Simulation summary

| formula | space group | case | method | remark | result |
|---|---|---|---|---|---|
| V₃Cr₄ (112̄0) | R3m | 8.1-Å-thick slab | r2SCAN meta-GGA | - | surface energy γ 3.21 J/m2 |
| InAlPAs | Pmn21 | - | WC | - | calculated minimum direct band gap 1.130 eV |
| Ti2ZnO | P21/m | neutral Zn vacancy, 32-atom cell | r2SCAN meta-GGA | - | density of states N(E) averaged over approximately EF ± 0.4 eV 0.703 states/eV per atom |
| AgNiPtO₄ | Imma | neutral point defect Vac_Ni, vs. pure elements, 28 atoms/cell | GGA-PBEsol | - | energy of formation 2.90 eV |
| Ca₂LaZn₂Ga₂ (112̄0) | R3̄m | 11.1-Å-thick slab | SG4 | doubtful: the cells may differ in a second way, such as a distortion that only some of them made, so their differences needn't come from the stated change | E_vac − EF 3.29 eV |
| WCo | R3̄m | - | optB88-vdW | - | total magnetic moment per atom 0.25 μB/atom |
| CdHg₂Zn₂Se₅ (100) | I4̄m2 | 6.3-Å-thick slab | DFT-LDA | doubtful: it includes the strain energy of another functional's geometry | surface energy γ 0.42 J/m2 |
| Hf₂Zr₃C₂N₃ | I4/mmm | - | r2SCAN+SOC | - | calculated energy band gap 0.00 eV |
| Sc₄BiTe₂Se | P2/m | point defect I_Se, 1 out of 4 | r2SCAN meta-GGA | - | density of states N(E) averaged over approximately EF ± 0.4 eV 0.595 states/eV per atom |
| SrAg₃Ga (100) | I4mm | 7.0-Å-thick slab | MS-B86bl | doubtful: it includes the strain energy of another functional's geometry | surface energy γ 0.72 J/m2 |
| SrAu₂Ga₂Sn | - | thin (112̄0)-oriented layer, approximately 9 Å thick, with Cu on the outermost Au sites | HSE06 hybrid DFT | doubtful | density of states N(E) averaged over approximately EF ± 0.2 eV 0.331 states/eV per atom |
| Cr | Im3̄m | point defect Co_Cr, 6.25% Co substitution | r2SCAN meta-GGA | - | density of states N(E) averaged over approximately EF ± 0.4 eV 0.794 states/eV per atom; spin polarisation of the electronic states near the Fermi level 2.76 %; net μ_spin per cell 2.288 Bohr magnetons; max. atomic spin moment ms 1.648 Bohr magnetons |
| InAl₃As₃Sb (010) | Cm | 6.3-Å-thick slab | HSE06 hybrid DFT | - | E_vac − E_VBM 5.60 eV |
| Zr₂VPdN | P4/mmm | point defect C_N, 1 out of 6 | r2SCAN+D3(BJ)-ATM | - | spin polarisation of the electronic states near the Fermi level -10.67 %; max. atomic spin moment ms 1.087 Bohr magnetons |
| MgBe₇C₄ | P4̄3m | - | GGA-PBEsol | - | heat of formation -0.03 eV/atom |
| W₃MoS₃Se₅ | Pm | - | HSE06 hybrid DFT | - | calculated widest band gap in the vicinity of the Fermi level 1.429 eV; calculated HOMO-LUMO gap 1.429 eV |
| BaCdO₂ (001) | Pnma | 11.9-Å-thick slab | HSE06 hybrid DFT | - | E_vac − E_VBM 6.00 eV |
| Y₃Si₄ | Cmcm | - | HSE06 hybrid DFT | - | B0 81 GPa |
| CoPdNi₅ | R3m | - | vdW-DF-C09 | - | density of states N(E) averaged over approximately EF ± 0.2 eV 1.460 states/eV per atom; spin polarisation of the electronic states near the Fermi level -74.83 %; max. atomic spin moment ms 1.627 Bohr magnetons |
| Cs₄CrTe₄ | I4̄2m | - | MACE-MPA-0 (machine-learned potential) | - | V/N 51.1 A^3/atom |
| Pt₂PdTe₆ | P3̄1m | - | PBEsol+DMFT | - | calculated energy band gap 0.00 eV |
| Ti₂MoAu | Fm3̄m | - | HSE06 hybrid DFT | - | calculated energy band gap 0.00 eV |
| L12 TiIr₃ | Pm3̄m | - | MS-B86bl | - | density of states N(E) averaged over approximately EF ± 0.4 eV 0.696 states/eV per atom |
| Ir₅Pt | Cmmm | - | GGA-PBEsol | - | B0 368 GPa |